AuSbAs [P3m1] by PET-OMAD-S (machine-learned potential) -> shear modulus (VRH average) 36.16 GPa, Hill-averaged Young's modulus 95.55 GPa, c11 130.3 GPa, c12 56.10 GPa, c13 77.21 GPa, c33 121.3 GPa